r2SCAN+D3 predicts that a-Ge<sub>33</sub>Si<sub>8</sub>As<sub>14</sub>Se<sub>45</sub> (remark: a learned potential made the glass) has a formation energy E<sub>f</sub> of -0.124 eV per atom.